Calculated properties

At the r2SCAN+SOC level, a neutral N interstitial in NbPt12Zn3 (P4/mmm) (32-atom cell, from the pure elements) (remark: doubtful: it includes the strain energy of another functional's geometry) shows an energy of formation of 2.61 eV.
According to BEEF-vdW, a neutral Pt vacancy in Sc3Pt2Zn9 (C2/m) (28-atom cell, from the pure elements) (remark: doubtful: it includes the strain energy of another functional's geometry) has an energy of formation of 2.37 eV.
According to MACE-MPA-0 (machine-learned potential), neutral interstitial oxygen (O_i) in tetragonal RuCuAl3 (No. 107) (25-atom cell, from the pure elements) has an energy of formation of -2.46 eV.
According to SevenNet-0 (machine-learned potential), a neutral Ca vacancy in Sr2CaAg2 (P4/mbm) (30-atom cell, from the pure elements) has an energy of formation of 0.37 eV.
At the DFT-r2SCAN level, a neutral sulfur monovacancy (VS) (next to 6 Pb) in trigonal MgPb2S2Se (No. 156) (24-atom cell, from the pure elements) shows an energy of formation of 2.41 eV.
At the r2SCAN+SOC level, a neutral arsenic monovacancy (VAs) in monoclinic TlAsSe3 (No. 4) (40-atom cell, from the pure elements) (remark: doubtful: it includes the strain energy of another functional's geometry) shows an energy of formation of 1.15 eV.
At the DFT-r2SCAN level, a neutral tellurium monovacancy (VTe) (site 3 of 3) in monoclinic MgCd2Te3 (No. 4) (24-atom cell, from the pure elements) shows an energy of formation of 3.23 eV.
According to DFT (LDA), a neutral native selenium interstitial (Se_i) in triclinic Bi3Sb3Se2Te7 (No. 1) (30-atom cell, from the pure elements) (remark: doubtful: it includes the strain energy of another functional's geometry) has an energy of formation of 0.61 eV.
At the r2SCAN+D3(BJ)+SOC level, a neutral W-on-Ta antisite in Ta2WMo2Si3 (C2/c) (32-atom cell, from the pure elements) (remark: doubtful: it includes the strain energy of another functional's geometry) shows an energy of formation of 0.88 eV.
According to PET-OMat-S (machine-learned potential), a neutral Al-on-Ga antisite in Fe6Ga2Al (C2/m) (27-atom cell, from the pure elements) has an energy of formation of -0.35 eV.
At the DFT-r2SCAN level, a neutral cadmium-on-zinc antisite (CdZn) (site 3 of 6) in rhombohedral CdZn6Se7 (No. 160) (42-atom cell, from the pure elements) shows an energy of formation of 0.24 eV.
According to MACE-MPA-0 (machine-learned potential), a neutral aluminum-on-indium antisite (AlIn) in trigonal InAlNSb (No. 156) (36-atom cell, from the pure elements) has an energy of formation of -1.16 eV.
According to MACE-MPA-0+D3(BJ) (machine-learned potential), neutral interstitial hydrogen (H_i) in anti-K2NiF4-type K4OBr2 (35-atom cell, from the pure elements) has an energy of formation of -0.60 eV.
At the SevenNet-0 (machine-learned potential) level, a neutral native osmium interstitial (Os_i) in cubic NbOsSb (No. 216) (24-atom cell, from the pure elements) shows an energy of formation of 0.88 eV.
At the r2SCAN+rVV10 level, a neutral nitrogen-on-carbon antisite (NC) in orthorhombic NaHCN2 (No. 57) (40-atom cell, from the pure elements) shows an energy of formation of 2.40 eV.
According to DFT-PBEsol, a neutral Ag vacancy (site 2 of 5) in Ag5In3 (P3m1) (32-atom cell, Ag-rich) (remark: doubtful) has an energy of formation of 0.75 eV.
According to PET-OMAD-S (machine-learned potential), a neutral sulfur monovacancy (VS) (site 1 of 3) in trigonal ordered SnS0.75Se0.5Te0.75 (No. 156) (36-atom cell, from the pure elements) (remark: doubtful: it includes the strain energy of another functional's geometry) has an energy of formation of 0.39 eV.
At the DFT (LDA) level, a neutral C vacancy in CaC6 (P63/mmc) (42-atom cell, Ca-rich) (remark: doubtful: it includes the strain energy of another functional's geometry) shows an energy of formation of 4.23 eV.
At the SevenNet-0 (machine-learned potential) level, a neutral tantalum monovacancy (VTa) (next to 8 Ir and 4 Ta) in orthorhombic Ta3Ir5 (No. 65) (32-atom cell, Ir-rich) shows an energy of formation of -0.07 eV.
At the optB88-vdW level, a neutral hafnium-on-titanium antisite (HfTi) in cubic ordered Hf0.5Ti0.5Mn2 (No. 216) (24-atom cell, from the pure elements) (remark: doubtful: it includes the strain energy of another functional's geometry) shows an energy of formation of -0.10 eV.
According to DFT-PBEsol, neutral interstitial xenon (Xe_i) in cubic Yb4Bi3 (No. 220) (28-atom cell, Yb-rich) (remark: doubtful) has an energy of formation of 5.98 eV.
According to AM05, a neutral Zn interstitial in CdZnSe2 (C2) (36-atom cell, from the pure elements) (remark: doubtful: it includes the strain energy of another functional's geometry) has an energy of formation of 2.24 eV.
According to PET-MAD-S 1.6 (machine-learned potential), a neutral Ta vacancy (site 2 of 2) in HfTa2NbN4 (P3m1) (32-atom cell, from the pure elements) has an energy of formation of 1.58 eV.
At the WC level, a neutral titanium-on-hafnium antisite (TiHf) in rhombohedral Hf2Ti3Rh (No. 166) (24-atom cell, from the pure elements) (remark: doubtful: it includes the strain energy of another functional's geometry) shows an energy of formation of 0.37 eV.
At the DFT-r2SCAN level, a neutral Zn vacancy (next to 12 Zn) in Zn7Al (Fm-3m) (32-atom cell, Al-rich) (remark: doubtful) shows an energy of formation of 0.34 eV.
According to DFT-r2SCAN, a neutral zinc monovacancy (VZn) (site 1 of 3) in tetragonal Ba2Zn4InGe3 (No. 115) (30-atom cell, from the pure elements) has an energy of formation of 0.92 eV.
According to r2SCAN+D3(BJ), a neutral sulfur monovacancy (VS) (site 2 of 7) in monoclinic ordered Mg0.5Zn0.5S0.875Se0.125 (No. 6) (32-atom cell, from the pure elements) (remark: doubtful: it includes the strain energy of another functional's geometry) has an energy of formation of 4.55 eV.
At the DFT-r2SCAN level, a neutral copper-on-cobalt antisite (CuCo) (next to 9 Co and 3 Cu) in monoclinic Co2AgCu (No. 8) (36-atom cell, from the pure elements) shows an energy of formation of 0.16 eV.
According to DFT-PBEsol, a neutral nickel monovacancy (VNi) in orthorhombic Pt2NiCu5 (No. 55) (32-atom cell, from the pure elements) has an energy of formation of 1.17 eV.
At the SevenNet-l3i5+D3(BJ) (machine-learned potential) level, a neutral Tc-on-Li antisite in LiCa2TcH6 (Fm-3m) (40-atom cell, from the pure elements) shows an energy of formation of 3.15 eV.
At the r2SCAN+D4 level, a neutral Cu-on-Mg antisite (site 1 of 3) in Mg6CuGaO8 (P4/mmm) (32-atom cell, from the pure elements) (remark: doubtful: it includes the strain energy of another functional's geometry) shows an energy of formation of 4.23 eV.
According to DFT-HSE06, a neutral tellurium-on-zirconium antisite (TeZr) in trigonal Zr2N2Te (No. 164) (30-atom cell, from the pure elements) (remark: doubtful: it includes the strain energy of another functional's geometry) has an energy of formation of 6.84 eV.